DFT results

lithium barium gallium phosphide (LiBaGaP₂) (space group I4̄m2, #119) (-2% uniaxial strain along [001]) was studied in HSE06@PBE, where its calculated smallest direct gap equals 0.950 eV.
Within PET-OMat-S (machine-learned potential), In₂BAlN₄ (space group Pm, #6) is found to have a volume of 12.1 Å³ per atom.